Computed values

| Formula | Symmetry | Functional | Formation energy [eV per atom] |
|---|---|---|---|
| NbLu₂NaO₆ | #58 | r2SCAN | -3.3 |
| RuCrO₄ | #65 | r2SCAN+U | -1.7 |